Compound & System & Functional & Remark & log10 of the site-normalized net reaction rate in s⁻¹ at 150 °C, with competing channels neglected & log10 of the site-normalized net reaction rate in s⁻¹ at 250 °C, with competing channels neglected & log10 of the site-normalized net reaction rate in s⁻¹ at 350 °C, with competing channels neglected & log10 of the site-normalized net reaction rate in s⁻¹ at 450 °C, with competing channels neglected \\
\hline
amorphous Si$_{3}$N$_{4}$ with F and NH surface densities of 4.3 and 4.3 nm⁻², respectively & reaction N-H* + HfCl4 → N-HfCl3* + HCl, 1.16 nm² slab cell, gas phase at 10 Pa & transition-state theory on r2SCAN+rVV10 & this method missed its lab check on sticking probabilities; its edge-sharing tetrahedra may be unusually reactive; one patch of a glass that a learned potential made; the slab has a lower form; with estimated vibrations & -2.3 & -1.8 & -1.5 & -1.2 \\